Calculations on Tb substituting for In in tetragonal InAlP2 (indium aluminum phosphide) in I-42d, #122 (in the growth limit that most favours this defect) with r2SCAN with HSE06 band edges yield a ΔHf (EF = E_VBM + Eg/2) of 1.70 eV.